| Compound | Symmetry | Method | Remark | Result |
|---|---|---|---|---|
| KCu$_{2}$PaSe$_{4}$ | C2/m | DFT-r2SCAN | - | volume 25.8 Å³ per atom |
| Zr$_{10}$Pb$_{3}$B$_{16}$ | P3m1 | DFT-r2SCAN | - | energy above competing phases 39 meV/atom; cohesive energy 6.56 eV/atom; states at Fermi level 0.17 per eV per atom |
| Ba$_{7}$Ca$_{8}$Ni(O$_{2}$)$_{16}$ | P1 | PBE0 | - | energy above competing phases 95 meV/atom |
| (CO$_{2}$)$_{3}$(BCl$_{3}$) | R3 | r2SCAN+rVV10 | - | formation energy -1.29 eV per atom |
| beryllium telluride (BeTe) | P6$_{3}$mc | DFT-HSE06 | - | volume 22.3 Å³ per atom |
| Hf15TiO9N15 | R3 | DFT-HSE06 | - | calculated band gap 2.60 eV |
| Sr$_{2}$Th$_{3}$Hf$_{5}$N$_{10}$ | C2/m | DFT-PBEsol | - | mean surface energy of the equilibrium shape 1.10 J/m²; share of the equilibrium shape on its main form of face 59 %; flatness of the equilibrium shape 1.36; elongation of the equilibrium shape 1.05; sphericity of the equilibrium shape 0.80; formation energy of a 5 nm particle -1.512 eV per atom |
| In$_{6}$As$_{2}$Se$_{5}$S | Pmm2 | r2SCAN+rVV10 | - | bulk modulus 32 GPa |
| Sc$_{2}$SnS$_{4}$ | Pnma | DFT-r2SCAN | - | net magnetic moment 0.00 μB per atom |
| Ba(O$_{2}$)$_{4}$ | I4/m | DFT-r2SCAN | - | density 2.94 g/cm³; energy above competing phases 135 meV/atom; cohesive energy 3.33 eV/atom; states at Fermi level 0.18 per eV per atom |
| Nb5Ni6Sn6 | Cm | DFT-r2SCAN | - | formation energy -0.29 eV per atom |
| (100)-oriented BaSr$_{11}$Fe$_{8}$O$_{24}$ surface | Cm | r2SCAN+U | - | surface energy 0.69 J/m² |
| (130)-oriented Y$_{3}$CBi surface | Cmmm | DFT-r2SCAN | - | surface energy 0.96 J/m² |
| (110)-oriented Cs$_{2}$SrCaI$_{6}$ surface | P2$_{1}$/c | DFT-r2SCAN | - | surface energy 0.17 J/m² |
| Sn(SeO4)2 | P-3 | HSEsol | - | calculated least direct gap 4.46 eV; density 4.29 g/cm³; energy above competing phases 53 meV/atom |
| K$_{3}$AgMg$_{4}$(AsO$_{4}$)$_{2}$(PO$_{4}$)$_{2}$·4H$_{2}$O | P1 | DFT-HSE06 | - | calculated band gap 4.74 eV |
| Ca$_{4}$SiTe$_{2}$ | I$\bar{4}$2d | r2SCANh | - | calculated least direct gap 1.90 eV; calculated band gap with spin-orbit coupling 1.73 eV; density 3.60 g/cm³; energy above competing phases 62 meV/atom |
| CeThO$_{4}$ | P$\bar{3}$m1 | r2SCAN+rVV10 | - | bulk modulus 183 GPa |
| Ta$_{2}$Co$_{5}$Rh | P4/mmm | DFT-r2SCAN | - | formation energy -0.16 eV per atom |
| Fe$_{3}$Co$_{3}$Si$_{2}$ | Pn$\bar{3}$m | DFT-r2SCAN | - | shear modulus 126 GPa; Young's modulus 323 GPa |
| CsTi$_{3}$O$_{6}$ | Immm | DFT-r2SCAN | the magnetic order is undecided | net magnetic moment 0.10 μB per atom |
| KSr$_{4}$GaAs$_{2}$Te$_{3}$ | P2$_{1}$/c | r2SCAN+rVV10 | - | net magnetic moment 0.00 μB per atom |
| Ca$_{2}$U$_{3}$O$_{4}$Cl$_{14}$ | P$\bar{1}$ | r2SCAN+rVV10 | - | volume 26.0 Å³ per atom |
| CeBiHf$_{6}$Si$_{8}$O$_{32}$ | I$\bar{4}$ | DFT-r2SCAN | - | volume 11.2 Å³ per atom |